Calculated properties

Crystal, Symmetry, System, Method, Result, experimental value
NaNbB₂O₆, Cc, -, r2SCAN meta-GGA, formation energy per atom -2.63 eV/atom, -
Pt5AgP, P4/mmm, -, r2SCAN meta-GGA, calculated Eg 0.00 eV, -
K₂TaSbO₆, Fm3̄m, -, r2SCAN meta-GGA, magnetic moment 0.00 μB/atom, -
"GaAs (1 µm, 1e15 cm⁻³ doping)", -, -, VASP (mBJ), reverse breakdown voltage VBR 33.3 V; threshold for impact ionisation by electrons 2.98 eV; electron drift velocity at the onset of breakdown 0.499 10⁷ cm/s; field at which a hole creates 10⁴ electron–hole pairs per centimetre travelled 0.341 MV/cm, -
AcPd₂Ga, Pnma, -, r2SCAN meta-GGA, formation energy per atom -0.86 eV/atom, -
(0001)-oriented K₂TiCl₆ surface, P3̄1m, -, r2SCAN+rVV10, E_vac − E_VBM 7.97 eV, -
LaTaO₂F₄, I4/m, -, HSE06 hybrid DFT, calculated Eg 4.99 eV, -
FeCo₂Sn₃, Cmmm, -, r2SCAN meta-GGA, crystal density 8.39 g cm⁻³; E_compound − E_competing phases 131 meV atom⁻¹; atomization energy per atom 3.93 eV/atom; DOS at EF 0.39 per eV per atom, -
(110)-oriented PtHg₄ surface, Im3̄m, -, DFT (PBE), electron work function 4.01 eV, -
TlPbI3, Cmcm, -, r2SCAN+rVV10, formation energy per atom -0.73 eV/atom, -
BCl3, P63/m, -, r2SCAN meta-GGA, magnetic moment 0.00 μB/atom, -
ordered Na₀.₂Li₀.₈, I4/mmm, -, DFT-LDA, volume per atom 21.8 Å3/atom, -
NiAs-type VS, -, spin-unpolarized, r2SCAN+rVV10, formation energy per atom -1.05 eV/atom, "VS (B8, P63/mmc): formation enthalpy = -188 kJ/mol (298 K)"
"ZrO2: monoclinic ZrO2 with 2 O, 1 Si and 1 H added, and 1 Zr removed, in charge state −1, structure ad84d1", -, -, our DFT code (PBEsol), net change in energy since the start -0.64 eV, -
BaLaAl, Cmcm, -, DFT (PBE), formation energy per atom -0.18 eV/atom, -
(110)-oriented In₂TeO₆ surface, P4₂/mnm, -, r2SCAN+rVV10, VBM depth below vacuum (semi-local functional) 8.17 eV; electron affinity (semilocal DFT) 6.55 eV, -
(001)-oriented CsPd₂Si₂ surface, I4/mmm, -, r2SCAN+rVV10, electron work function 1.22 eV, -
polycrystal of Al + 0.3% Ca with 46 nm grains separated by Σ5(310) boundaries, -, -, PBE saddle and defect formation energies, host diffusion activation energy QGB in the covered boundary 0.984 eV, -
Li₃Sc(BO₃)₂, P2₁/c, -, r2SCAN meta-GGA, crystal density 2.65 g cm⁻³; E_compound − E_competing phases -5 meV atom⁻¹; atomization energy per atom 5.98 eV/atom, -
Cs₃NaW₂O₈, P4̄, -, r2SCAN meta-GGA, magnetic moment 0.00 μB/atom, -
ordered Sn₀.₅Ge₀.₅O, Pc, -, vdW-DF3-opt2, formation energy per atom -1.36 eV/atom, -
Ba₂InN, P2₁/m, -, r2SCAN+rVV10, crystal density 5.81 g cm⁻³; E_compound − E_competing phases 57 meV atom⁻¹; atomization energy per atom 3.58 eV/atom; DOS at EF 0.42 per eV per atom, -
CHA-type SiO2 with 4 CF2 bridges, -, -, r2SCAN-D4, elastic modulus under isotropic strain 34.1 GPa; ρ_calc 1.88 g cm⁻³, -
LaYNiI, Pnma, -, r2SCAN+rVV10, calculated Eg 0.00 eV, -